Simulation summary

Calculations on Ca2NiPdN (space group P4/mmm) with r2SCAN meta-GGA yield a cell volume per atom of 17.5 A^3/atom.
With r2SCAN meta-GGA, we obtain for YPt$_{8}$Sb$_{2}$ (space group C2/m) a cell volume per atom of 18.3 A^3/atom.